First-principles data

When UTe2Br2 (C2/m) is calculated with r2SCAN+rVV10, the density-of-states mass md* for holes is 3.4 m_0, the hole effective density of states (Nv) at 300 K is 1.6e+20 per cm³ and the ΔE to next VB (same spin) is 0.13 eV.
When Ge4SeS3 (P-1) is calculated with r2SCAN+rVV10, the density-of-states mass md* for holes is 1.2 m_0, the hole effective density of states (Nv) at 300 K is 3.5e+19 per cm³ and the splitting of the top two valence bands is 0.59 eV.
We ran r2SCAN+rVV10 on C13H14CdCl2N2 (P2/c) and found that its density-of-states mass md* for holes is 3.6 m_0, its hole effective density of states (Nv) at 300 K is 1.7e+20 per cm³ and its splitting of the top two valence bands is 0.00 eV.
When SnGeI4 (P2/m) is calculated with r2SCAN+rVV10, the density-of-states mass md* for holes is 2.4 m_0, the hole effective density of states (Nv) at 300 K is 9.3e+19 per cm³ and the splitting of the top two valence bands is 0.39 eV.